Computed values

In the lab, ZnO (P63mc) shows a formation enthalpy of -348.28 kJ/mol (298.15 K). At the PBE level, rock salt ZnO shows a formation enthalpy of -1.27 eV atom⁻¹.

Experiment gives MgSe (Fm-3m) a formation enthalpy of -272 kJ/mol (NaCl type (B1), 298 K). At the r²SCAN+D3(BJ) level, rock-salt MgSe (Fm-3m) shows a formation enthalpy of -1.49 eV atom⁻¹.

At the PBEsol level, TiSi2C3 (I-4m2) shows a formation enthalpy of -0.11 eV atom⁻¹.

At the PET-OMAD-S (machine-learned potential) level, the indium gallium arsenide In<sub>2</sub>GaAs<sub>3</sub> (I-4m2, tetragonal) shows a formation enthalpy of -0.22 eV atom⁻¹.

At the PET-OMAD-S (machine-learned potential) level, GeSi5 (I-4m2) shows a formation enthalpy of 0.00 eV atom⁻¹.

At the PBEsol level, ordered La<sub>3</sub>Al<sub>0.5</sub>In<sub>0.5</sub>N (Fm-3m, cubic) shows a formation enthalpy of -0.88 eV atom⁻¹.

According to LDA, Be1 Se1 Te1 Zn1 (R3m, rhombohedral) has a formation enthalpy of -0.54 eV atom⁻¹.

According to PBEsol, the zirconium titanium carbide ZrTi<sub>2</sub>C<sub>3</sub> (P-3m1, trigonal) has a formation enthalpy of -0.87 eV atom⁻¹.

In the lab, MgAl2O4 (Fd-3m) shows a formation enthalpy of -2310.4 kJ/mol, or -3.4208 eV/atom (spinel, 298 K). According to r2SCAN, MgAl2O4 spinel (Fd-3m) has a formation enthalpy of -3.22 eV atom⁻¹.

According to r2SCAN, TiAgGa<sub>2</sub> intermetallic (P3m1, trigonal) has a formation enthalpy of 0.02 eV atom⁻¹.

At the MACE-MPA-0 (machine-learned potential) level, Ge2 Si2 Ta1 W1 (P4mm, tetragonal) shows a formation enthalpy of -0.20 eV atom⁻¹.

According to PBEsol, the scandium bismuth antimonide Sc<sub>4</sub>Bi<sub>3</sub>Sb (Pm-3m, cubic) has a formation enthalpy of -0.79 eV atom⁻¹.

When Sc2O3 (C-type (bcc), Ia-3) is measured, the formation enthalpy is -1909 kJ/mol, or -3.957 eV/atom (298.15 K). At the PBE level, Sc2O3 (P-3m1) (remark: doubtful: it includes the strain energy of another functional's geometry) shows a formation enthalpy of -3.42 eV atom⁻¹.

According to r2SCAN, the titanium aluminum boride Ti<sub>2</sub>AlB (P6<sub>3</sub>/mmc, hexagonal) has a formation enthalpy of -0.40 eV atom⁻¹.

At the PBEsol level, Ti<sub>2</sub>RuAl intermetallic (P4/mmm, tetragonal) shows a formation enthalpy of -0.50 eV atom⁻¹.

At the PBEsol level, AlNbCP (P3m1) shows a formation enthalpy of -0.09 eV atom⁻¹.

At the PBE level, ilmenite-type MgSnO<sub>3</sub> shows a formation enthalpy of -2.06 eV atom⁻¹.

At the SevenNet-l3i5 (machine-learned potential) level, Ge1 Si1 W1 (I4mm, tetragonal) shows a formation enthalpy of -0.15 eV atom⁻¹.

According to SevenNet-0 (machine-learned potential), B2NP (I-42d) has a formation enthalpy of -0.31 eV atom⁻¹.

According to PET-OMat-S (machine-learned potential), C15 CaPt<sub>2</sub> (Fd-3m, cubic) has a formation enthalpy of -0.95 eV atom⁻¹.

At the LDA level, the lithium copper silicide LiCu<sub>2</sub>Si (Fm-3m, cubic) shows a formation enthalpy of -0.26 eV atom⁻¹.

According to PET-OMAD-S (machine-learned potential), the strontium tin telluride SrSn<sub>3</sub>Te<sub>4</sub> (Pm-3m, cubic) has a formation enthalpy of -0.64 eV atom⁻¹.

According to PBE, LiScAl6 (Fm-3m) has a formation enthalpy of -0.28 eV atom⁻¹.

According to PBE, ordered Ta<sub>0.5</sub>Nb<sub>0.5</sub>Al<sub>3</sub> (Cmmm, orthorhombic) has a formation enthalpy of -0.38 eV atom⁻¹.